* [Ru(C2H7NO)(OH)(H2O)4]⁺ dissolved in water, octahedral, singlet, ligand bound by 1 amine N, protonated at alcohol O; ligand, in any protonation state: ethanolamine: B3LYP-D4/C-PCM with no outer waters highest harmonic vibrational frequency 3819 cm⁻¹
* [TiO(C6H5O3)(OH)3]²⁻ anion in water, distorted octahedral, singlet, ligand bound by 1 carbonyl O and 1 phenolic O; ligand, in any protonation state: maltolate: B3LYP-D4/C-PCM with no outer waters highest harmonic vibrational frequency 3819 cm⁻¹
* aqueous [Ru(C2H3O2)2(OH)(H2O)3], octahedral, doublet, ligand bound by 2 carboxyl O; ligand, in any protonation state: acetate: B3LYP-D4/C-PCM with no outer waters highest harmonic vibrational frequency 3793 cm⁻¹
* [Pd(C2O4)2]²⁻ anion in water, square planar, singlet, ligand bound by 4 carboxyl O; ligand, in any protonation state: oxalate: B3LYP-D4/C-PCM with no outer waters highest harmonic vibrational frequency 1711 cm⁻¹
* aqueous [Sn(H2PO4)2(H2O)] complex, distorted trigonal pyramidal, singlet, ligand bound by 2 phosphoryl O, protonated at phosphoryl O ×4; ligand, in any protonation state: phosphate: B3LYP-D4/C-PCM with no outer waters highest harmonic vibrational frequency 3774 cm⁻¹
* [Rh(C2O4)(H2O)4]⁺ dissolved in water, octahedral, singlet, ligand bound by 2 carboxyl O; ligand, in any protonation state: oxalate: B3LYP-D4/C-PCM with no outer waters highest harmonic vibrational frequency 3777 cm⁻¹
* aqueous [MoO(H2PO4)(OH)2(H2O)2] complex, distorted octahedral, doublet, ligand bound by 1 phosphoryl O, protonated at phosphoryl O ×2; ligand, in any protonation state: phosphate: B3LYP-D4/C-PCM with no outer waters highest harmonic vibrational frequency 3810 cm⁻¹
* aqueous [Ru(C2H3O2)(OH)3(H2O)2], octahedral, triplet, ligand bound by 1 carboxyl O; ligand, in any protonation state: acetate: B3LYP-D4/C-PCM with no outer waters highest harmonic vibrational frequency 3792 cm⁻¹
* [Au(C10H13N2O8)(OH)]- in aqueous media, distorted square pyramidal, singlet, ligand bound by 2 amine N and 2 carboxyl O, protonated at carboxyl O; ligand, in any protonation state: ethylenediaminetetraacetate: B3LYP-D4/C-PCM with no outer waters highest harmonic vibrational frequency 3757 cm⁻¹
* [Cu(C4H4O5)(H2O)3]- in aqueous media, roughly seesaw, singlet, ligand bound by 1 carboxyl O, protonated at alcohol O; ligand, in any protonation state: L-malate: B3LYP-D4/C-PCM with no outer waters highest harmonic vibrational frequency 3822 cm⁻¹
* dication [Hf(H3SiO4)2(H2O)6]²⁺ in water, dodecahedral, singlet, ligand bound by 2 O, protonated at O ×6; ligand, in any protonation state: silicate: B3LYP-D4/C-PCM with no outer waters highest harmonic vibrational frequency 3828 cm⁻¹
* [Ti(H2PO4)2(OH)3(H2O)]- in aqueous media, octahedral, singlet, ligand bound by 2 phosphoryl O, protonated at phosphoryl O ×4; ligand, in any protonation state: phosphate: B3LYP-D4/C-PCM with no outer waters highest harmonic vibrational frequency 3801 cm⁻¹
* [B(C6H5O7)(OH)]- in aqueous media, tetrahedral, singlet, ligand bound by 1 alcohol O and 2 carboxyl O, protonated at carboxyl O; ligand, in any protonation state: citrate: B3LYP-D4/C-PCM with no outer waters highest harmonic vibrational frequency 3823 cm⁻¹
* dication [Co(C6H15NO3)(H2O)2]²⁺ in water, distorted octahedral, quartet, ligand bound by 3 alcohol OH and 1 amine N, protonated at coordinated alcohol O ×3; ligand, in any protonation state: triethanolamine: B3LYP-D4/C-PCM with no outer waters highest harmonic vibrational frequency 3835 cm⁻¹